At the PBEsol level, the barium strontium titanium oxide Ba<sub>2</sub>SrTi<sub>3</sub>O<sub>9</sub> (space group Cmmm, orthorhombic) (-2% (001) biaxial strain) shows a mean atomic volume of 12.0 A^3/atom.
At the PBE level, the Pt-Ni-Cu compound Pt<sub>2</sub>NiCu<sub>3</sub> (space group P-3m1, trigonal) (+2% (0001) biaxial strain) shows a density of states within about 0.2 eV of the Fermi energy of 0.868 states/eV per atom, a spin polarization near the Fermi level of -50.23 %, a largest atomic spin magnetic moment of 0.749 μB, a strain energy per atom of 9.608 meV/atom and an average in-plane stress (σ<sub>xx</sub> + σ<sub>yy</sub>)/2 (tensile > 0) of 5.645 GPa.
According to PBE, rutile zinc(II) fluoride (space group P4<sub>2</sub>/mnm, tetragonal) (+1.5% [001] uniaxial strain) has an electron effective mass of 0.43 m_e.
According to PBEsol, the hafnium zirconium niobium oxide Hf<sub>2</sub>ZrNbO<sub>8</sub> (space group Pmm2, orthorhombic) (remark: doubtful) has a density of states within about 0.4 eV of the Fermi energy of 0.307 states/eV per atom.
At the r2SCAN level, the zirconium vanadium nitride Zr<sub>2</sub>VN<sub>3</sub> (space group C2/m, monoclinic) shows a mean atomic volume of 11.4 A^3/atom.
At the PET-MAD-S 1.6 (machine-learned potential) level, Sn<sub>4</sub>Ge<sub>3</sub>C (space group P-43m, cubic) shows a VRH shear modulus G of 30.79 GPa, a polycrystalline Young's modulus (Hill) of 79.68 GPa, a C11 of 94.83 GPa, a C12 of 49.39 GPa and a C44 of 37.73 GPa.
At the r2SCAN level, NiAs-type NiBi (space group P63/mmc) shows a density of states within about 0.2 eV of the Fermi energy of 0.621 states/eV per atom and an average v<sub>F</sub> of 6.408 10⁵ m/s.
At the PBEsol level, Ir2PtCuAl8 (space group C222) shows a distance from platinum to the furthest atom in its first coordination sphere of 2.617 angstrom.
According to EAM (force field), L10 PtCo (remark: without LO-TO splitting) has a highest phonon wavenumber at q = 0 (without LO–TO splitting) of 245 cm^-1.
According to PBEsol, the Th-Al compound ThAl (space group Cmcm, orthorhombic) (+2.4% [100] uniaxial strain) has a mean atomic volume of 26.1 A^3/atom.
Measurements on unstrained In2O3 (corundum type, R-3c) find a = 5.49, c = 14.52 Å. Measurements on unstrained In2O3 (rhombohedral, R-3c) find a density of 7.31 g/cm³ (calculated from the unit cell). At the PBE level, corundum-type diindium trioxide (space group R-3c, rhombohedral) (+2% (0001) biaxial strain) shows a unit-cell edge length a of 5.692 angstrom, a lattice parameter c of 14.48 angstrom, a mass density of 6.806 g cm⁻³, a nearest-neighbor distance averaged over all atoms of 2.180 angstrom, a d<sub>min</sub>(In–first shell) of 2.180 angstrom and a distance from indium to the furthest atom in its first coordination sphere of 2.306 angstrom.
As measured, SiO2 (phase not stated) has a band gap of 9.0 eV (300 K). According to PBE, high quartz (silicon(IV) oxide) has a computed energy band gap of 6.13 eV.